We ran MS-B86bl on an Au-on-Mg substitution in Mg2AgInSe4 (I-42m, tetragonal) (with 6.25% gold) and found that its net spin moment of the cell is 1 μB and its largest spin moment on one atom is 0.210 μB.